Simulation summary

Σ3(112) grain boundary of molybdenum with solute S in interstice 2 / LDA (SIESTA, on a learned potential's structure, single-ζ) / resistance-area product: 1.237 fΩ m²
(10-15) grain boundary in Ru (structure 2) with a vacancy at the tight site in a 2-fold supercell / LDA (CP2K, on a learned potential's structure) / resistance-area product: 0.6817 fΩ m²
Σ19(116) Mo GB (variant 2) with C_i at site 1 / r²SCAN (CP2K, on a learned potential's structure) / resistance-area product: 0.911 fΩ m²
a (20-23) grain boundary in Ru with C in hole 1 and C in hole 2 / LDA (SIESTA, on a learned potential's structure, single-ζ) / resistance-area product: 0.675 fΩ m²
Σ3(111) grain boundary of molybdenum with solute O in interstice 1 / r²SCAN (our DFT code, on a learned potential's structure, lead ang: 28, transmission mesh ang: 130) / resistance-area product: 0.9113 fΩ m²
B-doped W Σ19(116) grain boundary (interstitial site 1) / r²SCAN (our DFT code, on a learned potential's structure) / resistance-area product: 1.267 fΩ m²
Mo Σ19(116) grain boundary / LDA (CP2K, on a learned potential's structure) / resistance-area product: 0.8187 fΩ m²
Σ3(112) grain boundary of tungsten with solute P in interstice 1 / LDA (CP2K, on a learned potential's structure) / resistance-area product: 1.281 fΩ m²
Σ13(510) grain boundary in copper with interstitial sulfur at site 1 and the host atoms at the roomy site and the compressed site removed / LDA (SIESTA, unrelaxed, minimal basis) / resistance-area product: 0.7335 fΩ m²
Σ13(320) grain boundary in Cu with C in hole 2 and C for its roomy atom and S for its tight atom, in a 2-fold cell / r²SCAN (our DFT code, on a learned potential's structure) / resistance-area product: 0.8915 fΩ m²
Σ11(113) Cu GB in a 4-fold simulation cell with solute C inserted into interstitial void 1 / r²SCAN (CP2K, on a learned potential's structure) / resistance-area product: 0.3516 fΩ m²
(10-13) grain boundary in Ru with interstitial S at site 1 and substitutional S at the loose site / r²SCAN (our DFT code, on a learned potential's structure) / resistance-area product: 0.6534 fΩ m²
Σ13(134) GB in Rh containing an interstitial F impurity in cavity 2 / r²SCAN (CP2K, on a learned potential's structure) / resistance-area product: 0.4361 fΩ m²
Σ13(510) GB of Cu (structure II) / r²SCAN (CP2K, on a learned potential's structure, transmission mesh ang: 180) / resistance-area product: 0.1455 fΩ m²
Cu Σ13(134) GB with a vacancy at the small-volume site and substitutional O at the large-volume site / LDA (CP2K, unrelaxed, minimal basis) / resistance-area product: 0.7757 fΩ m²
Σ3(112) boundary in molybdenum with O occupying interstitial void 1 and S substituting for Mo at the compressed site / r²SCAN (CP2K, on a learned potential's structure, mesh ang: 28, transmission mesh ang: 130) / resistance-area product: 1.637 fΩ m²